Calculations on AuCoF₆ in P-1, #2 with r2SCAN+U+rVV10 yield a single-crystal elastic constant C11 of 76.1 GPa, a single-crystal elastic constant C12 of 17.4 GPa, a single-crystal elastic constant C13 of 35.6 GPa, a single-crystal elastic constant C22 of 39.9 GPa, a single-crystal elastic constant C23 of 23.8 GPa and a single-crystal elastic constant C33 of 66.9 GPa.
With r2SCAN shifted to the HSE06 gap, we obtain for O₂Pd in Pnnm, #58 a refractive index in the long-wavelength limit of 3.84, an electronic part of the relative permittivity (εel) of 14.7, a real part of the complex refractive index at 589 nm of 7.85, a long-wavelength Δn of 0.140, an optical birefringence at 589 nm of 0.914 and a direct absorption onset at α = 1 μm⁻¹ of 1.87 eV.
With r2SCAN, we obtain for Hf₅Sc₅Si₆ in Amm2, #38 a N(EF) including spin-orbit coupling of 0.72 per eV per atom and a cohesion energy calculated with SO coupling of 5.64 eV per atom.
With r2SCAN+U, we obtain for Ba₂NpO₆Pt in C2/m, #12 a maximum integrated spin magnetization within an atomic sphere of 1.03 μ_B.